| formula | space group | system | method | result |
|---|---|---|---|---|
| HfZr2N3 | Immm | (010) surface, 9.1 Å film | r2SCAN meta-GGA | mean distance to the closest neighbouring atom 2.205 angstrom; slab thickness d between the centres of the outermost atoms 6.947 angstrom; min. internuclear distance 2.121 angstrom |
| TiIrO4 | Cmmm | (100) surface, 12.8 Å film | DFT (PBEsol) | mean distance to the closest neighbouring atom 1.917 angstrom; slab thickness d between the centres of the outermost atoms 12.06 angstrom; min. internuclear distance 1.845 angstrom |
| PbGa2GeTe2 | C2/m | sheet, 2 layers | r2SCAN+D3(BJ) | mean distance to the closest neighbouring atom 2.594 angstrom; distance between the outermost atomic planes 20.47 angstrom; mean layer spacing 11.93 angstrom |
| HfTi2N3 | I4/mmm | (110) surface, 4.4 Å film | DFT (PBE) | mean distance to the closest neighbouring atom 2.090 angstrom; slab thickness d between the centres of the outermost atoms 2.319 angstrom; min. internuclear distance 2.076 angstrom |